Calculated properties

1. hydroxylated α-Al2O3 substrate, (0001) face, bridging OH site density 15.3 nm⁻², reaction O-H* + SiMe3(OMe) → O-SiMe3* + MeOH (first ligand exchange), A = 1.37 nm² per surface cell: ωB97M-V//r²SCAN+rVV10 (remark: r2SCAN+rVV10 missed its lab check on barriers) E_a (relative to the adsorbed state) 1.69 eV, energy of the transition state above the separated reactants 0.93 eV, reverse activation energy from an intermediate 0.16 eV, energetic span δE, max(E_j − E_i) with state j after state i, desorption included 2.25 eV
2. otherwise H-terminated Si(110), reaction SiH3* + H* → SiH2* + H2(g) (elimination from an adsorbed fragment; the group's H leaves with the other site's H) at two bonded surface atoms (Si-SiH3 and Si-H), A = 1.25 nm² per surface cell: rev-vdW-DF2//r²SCAN+rVV10 (remark: not checked against measurements) reaction barrier 2.39 eV
3. Cl-covered Ge(111), reaction GeH4(g) + Cl* → H* + GeH3Cl(g) (exchange with a surface group; the two bonds swap partners) at a surface Ge atom, A = 1.25 nm² per surface cell: rev-vdW-DF2//r²SCAN+rVV10 (remark: not checked against measurements) E_a (relative to the adsorbed state) 1.65 eV, energy of the transition state above the separated reactants 1.52 eV, reverse reaction barrier relative to the adsorbed product state 1.74 eV, energetic span δE, max(E_j − E_i) with state j after state i, desorption included 1.65 eV
4. F-terminated m-HfO2(-111) (18.3 F nm⁻²), ligand transfer F* + AlCl(CH3)2 → Cl* + AlF(CH3)2, which hands Cl to a top Hf atom (originally bonded to 5 F and 3 O; already with 2 Cl in place of as many F; already 2.8 Å from its original site), surface area of 1.31 nm² per cell: r²SCAN+rVV10 (remark: this method missed its lab check on barriers; no saddle was found; the barrier from the intact adsorbed state is unknown; the starting surface has a lower form; the surface is metastable, as it has a lower form) activation energy from the initial state 0.00 eV, highest overall barrier between any state and a later state, with the desorption step counted 1.69 eV
5. clean (100)-oriented TiN surface, reaction InMe3 → InMe2* + Me* (InMe3 = trimethylindium), A = 1.16 nm² per cell: RPBE//r²SCAN+rVV10 (remark: r2SCAN+rVV10 missed its lab check on barriers; a structure isn't fully relaxed) activation energy E_a referenced to the adsorbed state 0.71 eV, saddle-point energy relative to the isolated reactants 0.89 eV
6. clean Si0.5Ge0.5(001)-(2×1), coherently strained to the Si lattice constant (−2.0%), reaction AsH3(g) → AsH2* + H* (dissociative adsorption; AsH2 goes to the Ge atom and H to the Si atom) at the two atoms of one dimer (bare Si and bare Ge), A = 2.36 nm² per surface cell: rev-vdW-DF2//r²SCAN+rVV10 (remark: r2SCAN+rVV10 missed its lab check on barriers; a higher saddle may lie on the way; one random arrangement of the alloy; the adsorbed state is at another site) E_a (relative to the adsorbed state) 1.09 eV
7. bare (110) face of molybdenum, reaction C2H5S* → C2H4 + SH* at a full inhibitor layer of ethanethiol (bound by EtSH → C2H5S* + ½ H2; 5.9 per nm²), A = 1.54 nm² per cell: RPBE//r²SCAN+rVV10 (remark: r2SCAN+rVV10 missed its lab check on layers' densities and losses) activation energy barrier 1.24 eV, reaction energy to the adsorbed products 0.84 eV, E_rxn, separated final state 0.69 eV, desorption energy E_des of the gas-phase product -0.15 eV
8. amorphous Si3N4 surface with 4.3 NH2 nm⁻² and 4.3 NH nm⁻², reaction N-H* + Hf(OiPr)4 → N-Hf(OiPr)3* + iPrOH (Hf(OiPr)4 = tetraisopropoxohafnium) at a full inhibitor layer of acetic acid (bound by AcOH + NH2* → C2H3O2* + NH3; 4.3 per nm²), A = 1.16 nm² per cell: HSE06-D3(BJ)//r²SCAN+rVV10 (remark: not checked against measurements; crowded by its periodic images; its edge-sharing tetrahedra may be unusually reactive; one patch of a glass that a learned potential made; the slab has a lower form) activation energy E_a referenced to the adsorbed state 1.77 eV
9. amorphous SiO2 with 4.1 OH/nm², reaction Ru(acac)2(CO)2 → Ru(acac)2(CO)* + CO (Ru(acac)2(CO)2 = bis(acetylacetonato)dicarbonylruthenium), A = 1.45 nm² per cell: ωB97M-V//r²SCAN+rVV10 (remark: r2SCAN+rVV10 missed its lab check on barriers; one patch of a glass that a learned potential made; the slab has a lower form) activation energy E_a referenced to the adsorbed state 1.75 eV, saddle-point energy relative to the isolated reactants 0.36 eV
10. step-and-terrace 4H-SiC(000-1) surface, H-covered, with a step height of one bilayer, reaction SiH3(g) + H* → SiH4(g) (abstraction by a radical) at a surface Si atom at a step's edge, A = 2.62 nm² per surface cell: ωB97M-V//r²SCAN+rVV10 (remark: r2SCAN+rVV10 missed its lab check on barriers; a barrierless path may exist) E_a (relative to the adsorbed state) 0.31 eV, energy of the transition state above the separated reactants 0.07 eV, reverse reaction barrier relative to the adsorbed product state 0.33 eV, energetic span δE, max(E_j − E_i) with state j after state i, desorption included 0.31 eV